DFT results

DFT-r2SCAN predicts that CaV6O16 (calcium vanadium oxide) in Pm, monoclinic has a volumetric mass density of 3.36 g/cm^3, an E_hull (compound itself excluded from the hull) of 24 meV/atom and a cohesive energy per atom of 5.87 eV per atom.

DFT-r2SCAN gives HgCdTe2 (mercury cadmium telluride) in P3m1, trigonal a volumetric mass density of 6.66 g/cm^3, an E_hull (compound itself excluded from the hull) of 9 meV/atom and a cohesive energy per atom of 1.89 eV per atom.